Simulation summary

formula; space group; case; theory; remark; result
magnesium zirconium oxide Mg2Zr3O8; P6_3mc; Bi dopant on a Zr site, site fraction 1/6; PBE; doubtful; "net spin magnetic moment per cell 0.124 μB; maximum atom-resolved spin moment 0.023 μB"
tungsten germanide W2Ge3; I4/mmm; -; PBE; -; N(E) within ~0.4 eV of E_F 0.528 states/eV per atom
double perovskite BYNO (110) surface; -; film 12.0 angstroms in thickness; PBE; -; "⟨d_NN⟩ 2.169 Å; film thickness (nucleus to nucleus) 11.46 Å; minimum interatomic distance 1.840 Å"
MgIn3 intermetallic; I4/mmm; (100) slab, film 9.2 angstroms in thickness; PBE+D3(BJ); doubtful: it includes the strain energy of another functional's geometry; specific surface energy 0.7 J/m2